Calculated properties

harmonic transition-state theory on r2SCAN+rVV10//rev-vdW-DF2 predicts that Cl transfer to the surface (SiHCl3* → SiHCl2* + Cl*) on the Si-terminated (112) slab of tetragonal MoSi2 with a preadsorbed O layer of 12.1 atoms nm⁻² (1.24 nm² surface supercell) (remark: the same calculation in rev-vdW-DF2 missed its lab check on clean surfaces' barriers; the layer has a lower arrangement that the search missed; the surface itself rearranges; may include a further rebuilding of the surface; the barrier may be too low, as DFT didn't follow the whole path) has a log10 of the reaction probability per collision from the gas (300 °C, if the layer doesn't block it) of -11.2. harmonic transition-state theory on rev-vdW-DF2 gives the reaction Ir(EtCp)(chd)* → Ir(cyclo[CH2CHCHCHCHCH])(EtCp)* + H* on Ir(111) precovered with 1.2 (EtCp) per nm² (1.61 nm² cell, chd: 1,3-cyclohexadiene) (remark: this method missed its lab check on clean surfaces' barriers; any barrier to entering the layer is left out; may be too fast, as any rise to the separated fragments isn't counted) a log10 of the reaction probability per collision from the gas (300 °C, if the layer doesn't block it) of -1.3. harmonic transition-state theory on rev-vdW-DF2 predicts that the reaction Ti(N(CH3)2)2Cl2* → Ti(CH3NCH2)(N(CH3)2)Cl2* + H* on Al-terminated Al3Ti(110) precovered with 2.9 N(CH3)2 per nm² (1.4 nm² cell) (remark: this method missed its lab check on clean surfaces' barriers; the program warned about an electronic state; the layer rearranges into a higher form than its reference, and a lower one may exist; may be too fast, as any rise to the separated fragments isn't counted) has a log10 of the reaction probability per collision from the gas (300 °C, if the layer doesn't block it) of -14.2. harmonic transition-state theory on r2SCAN+rVV10//rev-vdW-DF2 predicts that the reaction MoF5* → MoF4* + F* on Mo(110) precovered with 10.7 CO per nm² (1.12 nm² cell) (remark: the same calculation in rev-vdW-DF2 missed its lab check on clean surfaces' barriers; any barrier to entering the layer is left out; may be too fast, as any rise to the separated fragments isn't counted) has a log10 of the reaction probability per collision from the gas (300 °C, if the layer doesn't block it) of 0.0. harmonic transition-state theory on r2SCAN+rVV10//rev-vdW-DF2 predicts that the Ni(CH2CHCH2)(CH2CCH2)–H bond-breaking step Ni(CH2CHCH2)2* → Ni(CH2CHCH2)(CH2CCH2)* + H* on Si-terminated NiSi2(111) with 5.2 CH2CHCH2 nm⁻² preadsorbed (1.15 nm² surface supercell) (remark: the same calculation in rev-vdW-DF2 missed its lab check on clean surfaces' barriers; the layer has a lower arrangement that the search missed; the surface itself rearranges; the search may have missed a lower arrangement of the layer; may be too fast, as any rise to the separated fragments isn't counted) has a log10 of the reaction probability per collision from the gas (300 °C, if the layer doesn't block it) of -19.8. harmonic transition-state theory on RPBE//rev-vdW-DF2 predicts that the reaction W(CH3)6* → W(CH2)(CH3)5* + H* on Si-terminated tetragonal WSi2(112) precovered with 3.2 N(CH3)2 per nm² (1.24 nm² cell) (remark: may be too fast, as any rise to the separated fragments isn't counted) has a log10 of the reaction probability per collision from the gas (300 °C, if the layer doesn't block it) of -21.3. harmonic transition-state theory on r2SCAN+rVV10//rev-vdW-DF2 predicts that the surface reaction Al(CH3)2Cl(ads) → Al(CH3)Cl(ads) + CH3(ads) on Al/Ir-terminated IrAl(110) with preadsorbed Ir at a coverage of 15.6 nm⁻² (1.02 nm² surface supercell) (remark: the same calculation in rev-vdW-DF2 missed its lab check on clean surfaces' barriers; may be too fast, as any rise to the separated fragments isn't counted; further bonds break past the saddle) has a log10 of the reaction probability per collision from the gas (300 °C) of 0.0. harmonic transition-state theory on r2SCAN+rVV10//rev-vdW-DF2 predicts that the reaction SiH2I2* → SiHI2* + H* on Si-terminated PtSi(011) (axes b < a < c) precovered with 5.1 F per nm² (1.58 nm² surface supercell) (remark: the same calculation in rev-vdW-DF2 missed its lab check on clean surfaces' barriers; any barrier to entering the layer is left out) has a log10 of the reaction probability per collision from the gas (300 °C, if the layer doesn't block it) of -3.9. harmonic transition-state theory on RPBE//rev-vdW-DF2 gives the reaction Al(C2H5)3* → Al(C2H5)2* + C2H5* on Al/Ni-terminated NiAl(110) precovered with 0.6 iPr-amd per nm² (1.64 nm² cell, iPr-amd: N,N'-diisopropylacetamidinate) (remark: may be too fast, as any rise to the separated fragments isn't counted) a log10 of the reaction probability per collision from the gas (300 °C, if the layer doesn't block it) of -11.5. harmonic transition-state theory on optB88-vdW//rev-vdW-DF2 gives the reaction Ti(N(CH3)2)2Cl2* → Ti(N(CH3)2)Cl2* + N(CH3)2* on Al-terminated γ-TiAl(110) precovered with 7.3 Cl per nm² (1.37 nm² surface supercell) (remark: the same calculation in rev-vdW-DF2 missed its lab check on clean surfaces' barriers; the layer has a lower arrangement that the search missed; the surface itself rearranges; counts from the reactant's rearranged layer; the top may be too high, as its layer is in a higher form than the reactant's; the search may have missed a lower arrangement of the layer; may include a further rebuilding of the surface; the layer is metastable; any barrier to entering the layer is left out; may be too fast, as any rise to the separated fragments isn't counted) a log10 of the reaction probability per collision from the gas (300 °C, if the layer doesn't block it) of -7.7. harmonic transition-state theory on RPBE//rev-vdW-DF2 gives the reaction Ni(CH2CHCH2)(Cp)* → Ni(cyclo[CCHCHCHCH])(CH2CHCH2)* + H* on Ni-terminated δ-Ni2Si(100) (axes b < a < c) precovered with 22.9 Ni per nm² (1.05 nm² cell) (remark: the program warned about an electronic state; may be too fast, as any rise to the separated fragments isn't counted) a log10 of the reaction probability per collision from the gas (300 °C) of 0.0. harmonic transition-state theory on r2SCAN+rVV10//rev-vdW-DF2 gives Rh(CH2CHCH2)3* dissociation into Rh(CH2CHCH2)2* and CH2CHCH2* on Rh(211) with 7.9 preadsorbed NH per nm² (1.78 nm² surface supercell) (remark: the same calculation in rev-vdW-DF2 missed its lab check on clean surfaces' barriers; the slab's lower magnetic state isn't used; may be too fast, as any rise to the separated fragments isn't counted) a log10 of the reaction probability per collision from the gas (300 °C, if the layer doesn't block it) of 0.0. harmonic transition-state theory on optB88-vdW//rev-vdW-DF2 gives the splitting of surface-bound SiHCl3 into surface-bound SiCl3 and H on the Ni/Si-terminated (111) face of NiSi already carrying 7.8 adsorbed nickel atoms per square nanometer (1.16 nm² surface supercell) (remark: the same calculation in rev-vdW-DF2 missed its lab check on clean surfaces' barriers; no saddle, as the path falls straight to the products; may be too fast, as any rise to the separated fragments isn't counted) a log10 of the reaction probability per collision from the gas (300 °C) of 0.0. harmonic transition-state theory on optB88-vdW//rev-vdW-DF2 gives the reaction Co(tmeda)Cl2* → Co(tmeda)Cl* + Cl* on Co/Si-terminated CoSi(100) precovered with 3.8 I per nm² (1.56 nm² cell, tmeda: tetramethylethylenediamine) (remark: the same calculation in rev-vdW-DF2 missed its lab check on clean surfaces' barriers; the search may have missed a lower arrangement of the layer; any barrier to entering the layer is left out; may be too fast, as any rise to the separated fragments isn't counted) a log10 of the reaction probability per collision from the gas (300 °C, if the layer doesn't block it) of 0.0. harmonic transition-state theory on optB88-vdW//rev-vdW-DF2 gives the reaction Ru(EtCp)2* → Ru(cyclo[C(CH2CH3)CCHCHCH])(EtCp)* + H* on Ru(10-15) precovered with 1.2 (EtCp) per nm² (1.69 nm² surface supercell) (remark: the same calculation in rev-vdW-DF2 missed its lab check on clean surfaces' barriers; may be too fast, as any rise to the separated fragments isn't counted) a log10 of the reaction probability per collision from the gas (300 °C, if the layer doesn't block it) of 0.0. harmonic transition-state theory on rev-vdW-DF2 gives the surface reaction SiH3N(CH3)2(a) → SiH2N(CH3)2(a) + H(a) on the Si termination of NbSi2(10-12) in the presence of 13.7 preadsorbed Si atoms per nm² (1.53 nm² surface supercell) (remark: this method missed its lab check on clean surfaces' barriers; the layer has a lower arrangement that the search missed; the barrier may be too high, as the path starts above the reactants' lowest state; may be too fast, as any rise to the separated fragments isn't counted) a log10 of the reaction probability per collision from the gas (300 °C) of -4.5. harmonic transition-state theory on optB88-vdW//rev-vdW-DF2 predicts that the reaction CuI* → Cu* + I* on Al-terminated θ-CuAl2(001) precovered with 21.9 Cu per nm² (1.46 nm² cell) (remark: the same calculation in rev-vdW-DF2 missed its lab check on clean surfaces' barriers; the layer has a lower arrangement that the search missed; the barrier may be far too high, as the path may not begin at the reactant's lowest pose; the surface itself rearranges; counts from the reactant's rearranged layer; the top may be too high, as its layer is in a higher form than the reactant's; the layer is metastable) has a log10 of the reaction probability per collision from the gas (300 °C) of 0.0. harmonic transition-state theory on RPBE//rev-vdW-DF2 predicts that the reaction Ru(dmbd)(CO)3* → Ru(CH3C(CH2)C(CH2)CH2)(CO)3* + H* on Al-terminated RuAl(100) precovered with 14.9 Al per nm² (1.61 nm² cell, dmbd: 2,3-dimethylbutadiene) (remark: the barrier may be far too high, as the path may not begin at the reactant's lowest pose; the layer is metastable; DFT didn't follow the whole path; may be too fast, as any rise to the separated fragments isn't counted) has a log10 of the reaction probability per collision from the gas (300 °C) of -26.3. harmonic transition-state theory on optB88-vdW//rev-vdW-DF2 gives the elementary step Co(CO)4* → Co(CO)3* + CO* on CoAl(110) (Al/Co termination) precovered with 3.3 C2H5 per nm² (0.91 nm² surface supercell) (remark: the same calculation in rev-vdW-DF2 missed its lab check on clean surfaces' barriers; the barrier may be too high, as the path starts above the reactants' lowest state; may be too fast, as any rise to the separated fragments isn't counted) a log10 of the reaction probability per collision from the gas (300 °C, if the layer doesn't block it) of 0.0. harmonic transition-state theory on optB88-vdW//rev-vdW-DF2 gives the reaction Co(tmeda)Cl2* → Co(CH3N(CH2)CH2CH2N(CH3)CH3)Cl2* + H* on Si-terminated CoSi2(111) precovered with 5.4 CH3 per nm² (1.49 nm² cell, tmeda: tetramethylethylenediamine) (remark: the same calculation in rev-vdW-DF2 missed its lab check on clean surfaces' barriers; the surface itself rearranges; any barrier to entering the layer is left out; may be too fast, as any rise to the separated fragments isn't counted) a log10 of the reaction probability per collision from the gas (300 °C, if the layer doesn't block it) of 0.0.